Simulation summary

Q: What does MACE-MPA-0+D3(BJ) (machine-learned potential) give for Ga2TeS (P-6m2) (P3m1 order with 0% unlike pairs)?
A: The E_rel (reference: P-3m1 ordering, 0% unlike pairs) is 3.081 meV/atom.

Q: What does PBEsol+D3(BJ) give for CTe2 (Pbcn)?
A: The calculated Eg^dir is 1.193 eV.